Computed values

[r2SCAN+rVV10] clean Ge(001) 2×1, reaction Si(SiH3)4(g) → Si(SiH3)3* + SiH3* (dissociative adsorption; the two halves go to facing atoms of two dimer rows) at whichever two nearby dimer atoms give the lowest path (bare Ge and bare Ge), 2.56 nm² cell: length of the new Si-Ge bond in the product (shorter of two) = 2.38 Å, length of the new Si-Ge bond in the product (longer of two) = 2.38 Å